La$_2$P$_3$N$_7$ (space group C2/c) by r2SCAN -> electrons per atom (filled shells, La 5d) 1.3, band centre from the valence band top (filled shells, La 5d) -2.76 eV, electrons per atom (filled shells, La 4f) 0.2, band centre from the valence band top (filled shells, La 4f) -1.71 eV, electrons per atom (filled shells, P 3p) 1.4, band centre from the valence band top (filled shells, P 3p) -6.31 eV
Sr$_4$Cu$_3$Mn$_2$O$_4$Se$_4$ (space group C222) by r2SCAN -> electrons per atom (filled shells, Cu 3d) 9.8, band centre from the Fermi level (filled shells, Cu 3d) -2.09 eV, electrons per atom (filled shells, Mn 3d) 5.1, band centre from the Fermi level (filled shells, Mn 3d) -3.60 eV, electrons per atom (filled shells, O 2p) 5.3, band centre from the Fermi level (filled shells, O 2p) -4.22 eV
SrCaRhCu (space group Amm2) by r2SCAN -> electrons per atom (filled shells, Rh 4d) 9.0, band centre from the Fermi level (filled shells, Rh 4d) -1.57 eV, electrons per atom (filled shells, Cu 3d) 9.8, band centre from the Fermi level (filled shells, Cu 3d) -2.88 eV
C$_{22}$H$_{24}$Cl$_2$Cu$_2$F$_2$N$_4$O$_{12}$ (space group P$\bar{1}$) by r2SCAN+rVV10 -> electrons per atom (filled shells, N 2p) 3.5, band centre from the valence band top (filled shells, N 2p) -5.24 eV, electrons per atom (filled shells, H 1s) 0.6, band centre from the valence band top (filled shells, H 1s) -5.91 eV, electrons per atom (filled shells, Cu 3d) 9.3, band centre from the valence band top (filled shells, Cu 3d) -2.51 eV
Y$_2$MnF$_8$ (space group C2/m) by r2SCAN+U -> electrons per atom (filled shells, Y 4d) 0.9, band centre from the valence band top (filled shells, Y 4d) -4.19 eV, electrons per atom (filled shells, Mn 3d) 5.1, band centre from the valence band top (filled shells, Mn 3d) -1.29 eV, electrons per atom (filled shells, F 2p) 5.6, band centre from the valence band top (filled shells, F 2p) -3.30 eV
YScHf$_2$N$_4$ (space group Imma) by r2SCAN -> electrons per atom (filled shells, N 2p) 4.2, band centre from the Fermi level (filled shells, N 2p) -4.87 eV
Ca2SbAs2 (space group P4/mbm) by r2SCAN+rVV10 -> electrons per atom (filled shells, Sb 5s) 1.8, band centre from the Fermi level (filled shells, Sb 5s) -8.86 eV, electrons per atom (filled shells, Sb 5p) 3.3, band centre from the Fermi level (filled shells, Sb 5p) -2.91 eV, electrons per atom (filled shells, As 4s) 1.8, band centre from the Fermi level (filled shells, As 4s) -10.17 eV
YRuSi (space group Pnma) by r2SCAN -> electrons per atom (filled shells, Y 4d) 2.1, band centre from the Fermi level (filled shells, Y 4d) -2.35 eV, electrons per atom (filled shells, Ru 4d) 7.5, band centre from the Fermi level (filled shells, Ru 4d) -2.21 eV, electrons per atom (filled shells, Si 3p) 2.8, band centre from the Fermi level (filled shells, Si 3p) -3.16 eV
Ba2In(OH)7 (space group C2/c) by r2SCAN -> electrons per atom (filled shells, Ba 5p) 5.9, band centre from the valence band top (filled shells, Ba 5p) -9.86 eV, electrons per atom (filled shells, In 5s) 0.6, band centre from the valence band top (filled shells, In 5s) -4.59 eV, electrons per atom (filled shells, In 5p) 0.8, band centre from the valence band top (filled shells, In 5p) -3.02 eV
CsRu$_2$As$_2$ (space group I4/mmm) by r2SCAN -> electrons per atom (filled shells, Cs 5p) 6.0, band centre from the Fermi level (filled shells, Cs 5p) -9.30 eV, electrons per atom (filled shells, Ru 4d) 7.4, band centre from the Fermi level (filled shells, Ru 4d) -2.13 eV, electrons per atom (filled shells, As 4s) 1.6, band centre from the Fermi level (filled shells, As 4s) -11.14 eV
PdAgAu$_2$ (space group Fm$\bar{3}$m) by r2SCAN -> electrons per atom (filled shells, Pd 4d) 9.5, band centre from the Fermi level (filled shells, Pd 4d) -2.21 eV, electrons per atom (filled shells, Ag 4d) 9.8, band centre from the Fermi level (filled shells, Ag 4d) -4.52 eV, electrons per atom (filled shells, Au 5d) 9.8, band centre from the Fermi level (filled shells, Au 5d) -4.05 eV
MnTaO$_3$F (space group P$\bar{1}$) by r2SCAN+U -> electrons per atom (filled shells, F 2p) 5.7, band centre from the valence band top (filled shells, F 2p) -4.91 eV
VO(HPO4)·4H2O (space group P-1) by r2SCAN+U+rVV10 -> electrons per atom (filled shells, O 2p) 5.0, band centre from the valence band top (filled shells, O 2p) -4.75 eV
La$_2$Pt$_4$Al$_5$ (space group Fmmm) by r2SCAN -> electrons per atom (filled shells, La 5d) 2.1, band centre from the Fermi level (filled shells, La 5d) -2.62 eV, electrons per atom (filled shells, La 4f) 0.2, band centre from the Fermi level (filled shells, La 4f) -2.15 eV, electrons per atom (filled shells, Pt 5d) 9.0, band centre from the Fermi level (filled shells, Pt 5d) -3.76 eV
CsMo3Br3Cl4 (space group P-31c) by r2SCAN+U+rVV10 -> electrons per atom (filled shells, Cl 3p) 5.2, band centre from the valence band top (filled shells, Cl 3p) -4.08 eV
Zr$_6$AuIn (space group P4/mmm) by r2SCAN -> electrons per atom (filled shells, In 5p) 2.6, band centre from the Fermi level (filled shells, In 5p) -2.17 eV
Y$_2$Co$_2$Ge$_3$ (space group Cmcm) by r2SCAN -> electrons per atom (filled shells, Ge 4p) 3.0, band centre from the Fermi level (filled shells, Ge 4p) -3.34 eV
BiCrF$_5$ (space group C2/c) by r2SCAN+U -> electrons per atom (filled shells, Bi 6s) 1.9, band centre from the valence band top (filled shells, Bi 6s) -10.05 eV, electrons per atom (filled shells, Bi 6p) 0.9, band centre from the valence band top (filled shells, Bi 6p) -7.14 eV, electrons per atom (filled shells, Cr 3d) 4.3, band centre from the valence band top (filled shells, Cr 3d) -1.45 eV
La$_8$Ru$_2$Rh$_3$ (space group C2/m) by r2SCAN -> electrons per atom (filled shells, La 5d) 2.0, band centre from the Fermi level (filled shells, La 5d) -1.94 eV, electrons per atom (filled shells, La 4f) 0.2, band centre from the Fermi level (filled shells, La 4f) -1.91 eV, electrons per atom (filled shells, Ru 4d) 7.5, band centre from the Fermi level (filled shells, Ru 4d) -1.99 eV
La$_3$Cu$_3$Zn (space group Cmcm) by r2SCAN -> electrons per atom (filled shells, Zn 3d) 9.9, band centre from the Fermi level (filled shells, Zn 3d) -7.20 eV
Ba2Si2O5(OH)2·H2O (space group Fdd2) by r2SCAN -> electrons per atom (filled shells, O 2p) 5.2, band centre from the valence band top (filled shells, O 2p) -2.18 eV
Cu$_{10}$ZnFe$_4$Sn$_5$S$_{20}$ (space group I$\bar{4}$2m) by r2SCAN -> electrons per atom (filled shells, Cu 3d) 9.7, band centre from the valence band top (filled shells, Cu 3d) -2.08 eV, electrons per atom (filled shells, Zn 3d) 10, band centre from the valence band top (filled shells, Zn 3d) -7.55 eV, electrons per atom (filled shells, Fe 3d) 6.4, band centre from the valence band top (filled shells, Fe 3d) -3.16 eV
Pd$_6$Ag$_5$Zn (space group Cmmm) by r2SCAN -> electrons per atom (filled shells, Pd 4d) 9.5, band centre from the Fermi level (filled shells, Pd 4d) -2.03 eV, electrons per atom (filled shells, Ag 4d) 9.8, band centre from the Fermi level (filled shells, Ag 4d) -4.25 eV, electrons per atom (filled shells, Zn 3d) 10, band centre from the Fermi level (filled shells, Zn 3d) -6.89 eV
Pt2Te3Se (space group C2/m) by r2SCAN+rVV10 -> electrons per atom (filled shells, Se 4p) 4.4, band centre from the Fermi level (filled shells, Se 4p) -3.90 eV